First-principles data

NbMoCo4 (10-10) surface (space group P-3m1), 12.1 Å film by r2SCAN → theoretical Eg 0.00 eV